DFT results

Al3PAsSb in Imm2 was studied in r2SCAN, where its bulk modulus equals 72 GPa.
MgZn2O3 in P3m1 was studied in PBEsol, where its bulk modulus equals 135 GPa.